Within MACE-MPA-0 (machine-learned potential), InAu5Pd6 (P2/m) (on the lattice of Pd6Au5Ag) is found to have a shear modulus (Hill average) of 41.53 GPa, a Young's modulus (Hill average) of 113.6 GPa, a Poisson's ratio (Hill average) of 0.367, a longitudinal speed of sound in a polycrystal of 3.715 km/s, a transverse speed of sound in a polycrystal of 1.700 km/s and an elastic Debye temperature of 223.0 K. Hf3Y2N4 (P-3m1) was studied in PET-OMat-S (machine-learned potential), where its shear modulus (Hill average) equals 113.3 GPa, its Young's modulus (Hill average) equals 280.3 GPa, its elastic constant C11 equals 348.8 GPa, its elastic constant C12 equals 89.46 GPa, its elastic constant C13 equals 95.40 GPa and its elastic constant C33 equals 342.4 GPa. Within PET-OMAD-S (machine-learned potential), SbVO4 (Cmc21) is found to have a shear modulus (Hill average) of 30.34 GPa, a Young's modulus (Hill average) of 74.46 GPa, a Poisson's ratio (Hill average) of 0.227, a longitudinal speed of sound in a polycrystal of 4.066 km/s, a transverse speed of sound in a polycrystal of 2.416 km/s and an elastic Debye temperature of 342.3 K. Ni5Ru (Amm2) was studied in MACE-MPA-0 (machine-learned potential), where its shear modulus (Hill average) equals 93.47 GPa, its Young's modulus (Hill average) equals 245.3 GPa, its Poisson's ratio (Hill average) equals 0.312, its longitudinal speed of sound in a polycrystal equals 5.998 km/s, its transverse speed of sound in a polycrystal equals 3.135 km/s and its elastic Debye temperature equals 462.8 K. Within PET-MAD-S 1.6+D3(BJ) (machine-learned potential), Ga5Al2Sb7 (I-4m2) is found to have a shear modulus (Hill average) of 28.12 GPa, a Young's modulus (Hill average) of 71.44 GPa, an elastic constant C11 of 95.35 GPa, an elastic constant C12 of 20.69 GPa, an elastic constant C13 of 39.49 GPa and an elastic constant C33 of 76.65 GPa. Within PET-OMat-S (machine-learned potential), Fe4CoTi (F-43m) is found to have a shear modulus (Hill average) of 78.88 GPa, a Young's modulus (Hill average) of 203.4 GPa, an elastic constant C11 of 243.4 GPa, an elastic constant C12 of 120.0 GPa, an elastic constant C44 of 93.00 GPa and a Poisson's ratio (Hill average) of 0.290. HgSiS (P3m1) was studied in r2SCAN+rVV10, where its shear modulus (Hill average) equals 9.81 GPa, its Young's modulus (Hill average) equals 26.21 GPa, its elastic constant C11 equals 81.21 GPa, its elastic constant C12 equals 18.15 GPa and its elastic constant C13 equals 9.34 GPa. Zr6TiSc (P-6m2) was studied in PET-OMat-S (machine-learned potential), where its shear modulus (Hill average) equals 42.29 GPa, its Young's modulus (Hill average) equals 109.2 GPa, its elastic constant C11 equals 146.1 GPa, its elastic constant C12 equals 51.99 GPa, its elastic constant C13 equals 55.61 GPa and its elastic constant C33 equals 165.5 GPa. Within SevenNet-l3i5 (machine-learned potential), WLi2NaF6 (R-3) is found to have a shear modulus (Hill average) of 14.05 GPa, a Young's modulus (Hill average) of 37.74 GPa, an elastic constant C11 of 57.58 GPa, an elastic constant C12 of 19.80 GPa, an elastic constant C13 of 34.24 GPa and an elastic constant C33 of 85.10 GPa. Al3CoHf2 (P63/mmc) was studied in MACE-MPA-0 (machine-learned potential), where its shear modulus (Hill average) equals 75.09 GPa, its Young's modulus (Hill average) equals 189.3 GPa, its elastic constant C11 equals 223.5 GPa, its elastic constant C12 equals 78.27 GPa, its elastic constant C13 equals 89.96 GPa and its elastic constant C33 equals 220.9 GPa. Pb3MgSe2Te2 (R3m) was studied in GFN1-xTB (tight binding), where its shear modulus (Hill average) equals 27.97 GPa, its Young's modulus (Hill average) equals 74.50 GPa, its elastic constant C11 equals 103.6 GPa, its elastic constant C12 equals 55.42 GPa, its elastic constant C13 equals 61.59 GPa and its elastic constant C33 equals 99.93 GPa. MnAg2SiSSe3 (Cm) was studied in r²SCAN, where its shear modulus (Hill average) equals 15.67 GPa, its Young's modulus (Hill average) equals 43.08 GPa, its largest spin moment on one atom equals 4.389 μB, its Poisson's ratio (Hill average) equals 0.375, its longitudinal speed of sound in a polycrystal equals 3.984 km/s and its transverse speed of sound in a polycrystal equals 1.782 km/s. AuMgF5 (P-1) was studied in PET-MAD-S 1.6 (machine-learned potential), where its shear modulus (Hill average) equals 21.91 GPa, its Young's modulus (Hill average) equals 56.00 GPa, its Poisson's ratio (Hill average) equals 0.278, its longitudinal speed of sound in a polycrystal equals 3.599 km/s, its transverse speed of sound in a polycrystal equals 1.996 km/s and its elastic Debye temperature equals 277.0 K. Within PET-OMat-S (machine-learned potential), BaAu2 (Cmmm) is found to have a shear modulus (Hill average) of 15.38 GPa, a Young's modulus (Hill average) of 41.32 GPa, a Poisson's ratio (Hill average) of 0.343, a longitudinal speed of sound in a polycrystal of 2.538 km/s, a transverse speed of sound in a polycrystal of 1.240 km/s and an elastic Debye temperature of 134.3 K. Within MACE-MPA-0 (machine-learned potential), Al2Sr3O6 (R-3c) is found to have a shear modulus (Hill average) of 22.49 GPa, a Young's modulus (Hill average) of 60.70 GPa, an elastic constant C11 of 132.9 GPa, an elastic constant C12 of 85.18 GPa, an elastic constant C13 of 28.02 GPa and an elastic constant C33 of 91.62 GPa. Within EAM (force field), AuAgPd8 (P2/m) is found to have a shear modulus (Hill average) of 43.76 GPa, a Young's modulus (Hill average) of 121.4 GPa, a Poisson's ratio (Hill average) of 0.387, a longitudinal speed of sound in a polycrystal of 4.329 km/s, a transverse speed of sound in a polycrystal of 1.857 km/s and an elastic Debye temperature of 252.6 K.